DFT results

(0001) face of wurtzite-structure ZnO after hydroxylation, carrying 5.6 OH bridges per nm², surface Zn atom (bonded to 4 O; 1.2 Å below the adsorbate-free surface's top heavy atom; one of 4 alike) beside reacted Si2Cl6 (split into Cl5Si2 (on O) and Cl (on Zn)), coverage 0.92 per nm² by HSE06 ΔSCF on r2SCAN+rVV10 geometries (remark: its lab check passed, but had no case like this; the slab has an unscreened polarization field; the slab's own field lowers the top's lines by roughly 0.2 eV against the substrate's; its calibration, in a metal, may not carry over; other products may be lower) => Zn 2p3/2 binding energy (referenced to the vacuum level of the adsorbate-free surface, calibrated to one measured line) 1024.50 eV